At the PET-OMat-S (machine-learned potential) level, trigonal FeMgRbCsH6 (space group P3m1) shows a bulk modulus of 21 GPa.

At the DFT (PBEsol) level, CaTa2Ru3 (space group P4/mmm) shows a bulk modulus of 153 GPa.

At the MEAM (force field) level, orthorhombic Mn-Fe-Co-Ni compound MnFe2Co3Ni4 (space group Pmm2) shows a bulk modulus of 189 GPa.

According to DFT (PBEsol), monoclinic La8P4Se3 (space group C2/m) has a bulk modulus of 69 GPa.

According to hybrid DFT (HSE06), Sr3Cu3Zn8 (space group Immm) has a bulk modulus of 39 GPa.

According to MACE-MPA-0 (machine-learned potential), Ba2Sn3O8 (space group C2/m) has a bulk modulus of 92 GPa.

According to MACE-MPA-0 (machine-learned potential), orthorhombic BiLa4Mg4Sb3O2 (space group Amm2) has a bulk modulus of 58 GPa.

According to AM05, tetragonal Zn2HgSSe2 (space group I-4m2) has a bulk modulus of 60 GPa.

At the N12 level, monoclinic SrBaGe4Sb4 (space group P2/m) shows a bulk modulus of 39 GPa.

According to DFT (r2SCAN), Mg3ZnSe4 (space group I-42m) has a bulk modulus of 53 GPa.

At the DFT (PBEsol) level, La4PdPSe2 (space group P2/m) shows a bulk modulus of 74 GPa.

At the DFT (PBEsol) level, orthorhombic strontium zinc antimonide Sr2ZnSb2 (space group Cmc21) shows a bulk modulus of 37 GPa.